First-principles data

When tetragonal CoLaSi in P4/nmm (partner: Cu(111)) is calculated with a learned potential, on a structure that it relaxed and DFT didn't, the Wad on Cu(111) (MLIP energies and geometry, not DFT-relaxed) is 1.87 J/m², the wetting ratio with Cu(111) from a machine-learned potential (structure relaxed with that potential, not with DFT) is 0.52 and the MLIP interfacial energy with Cu(111) (MLIP-relaxed geometry, no DFT relaxation) is 0.50 J/m².